When the reaction Ni(Me-amd)2* → Ni(Me-amd)* + Me-amd* on Ni/Si-terminated NiSi(111) precovered with 2.6 H per nm² (1.54 nm² cell, Me-amd: N,N'-dimethylacetamidinate) is calculated with harmonic transition-state theory on optB88-vdW//rev-vdW-DF2 (remark: the same calculation in rev-vdW-DF2 missed its lab check on clean surfaces' barriers; the saddle has no imaginary mode on a rigid slab; may be too fast, as any rise to the separated fragments isn't counted), the log₁₀ of the forward rate constant kf (s⁻¹) at 200 °C is 9.4, the log₁₀ of the forward rate constant kf (s⁻¹) at 300 °C is 10.0, the log₁₀ of the forward rate constant kf (s⁻¹) at 400 °C is 10.4 and the log10 of the reactive sticking probability at 300 °C, assuming no blocking by the layer is 0.0.

When dissociation of adsorbed CHCCHC into 2 adsorbed CHC on Ir(100) is calculated with harmonic transition-state theory on optB88-vdW//rev-vdW-DF2 (remark: the same calculation in rev-vdW-DF2 missed its lab check on barriers), the log₁₀ of the forward rate constant kf (s⁻¹) at 200 °C is -0.8, the log₁₀ of the forward rate constant kf (s⁻¹) at 300 °C is 1.7, the log₁₀ of the forward rate constant kf (s⁻¹) at 400 °C is 3.5 and the log10(k_rev/s⁻¹) at 300 °C, per site at unit coverages is -1.5.